boron subarsenide (B6As) / PBE / lattice parameter a 6.154 angstrom / lattice constant c 11.92 angstrom / calculated density 3.562 g/cc / mean distance to the closest neighbouring atom 1.790 angstrom [experiment: a = 6.142, c = 11.892 Å (rhombohedral, hexagonal axes), density = 3.59 g/cm³ (boron carbide type, rhombohedral, 300 K, pycnometric)]
tetragonal Fe3MoSr4O12 in P4/mmm, no. 123 / PBEsol / lattice parameter a 5.473 angstrom / lattice constant c 7.681 angstrom / calculated density 5.816 g/cc / mean distance to the closest neighbouring atom 2.062 angstrom
orthorhombic BiPbMnBa in Imm2, no. 44 / PBE / lattice parameter a 4.559 angstrom / b-axis lattice constant 4.655 angstrom / lattice constant c 24.89 angstrom / calculated density 7.650 g/cc / mean distance to the closest neighbouring atom 3.126 angstrom / minimum first-shell coordination distance d_min of Ba 3.578 angstrom
NbWTi2O8 in Cm, -0.5% biaxial strain in the (001) plane / r²SCAN / lattice parameter a 12.45 angstrom / b-axis lattice constant 3.829 angstrom / lattice constant c 6.612 angstrom / calculated density 5.619 g/cc / mean distance to the closest neighbouring atom 1.884 angstrom / minimum first-shell coordination distance d_min of Ti 1.742 angstrom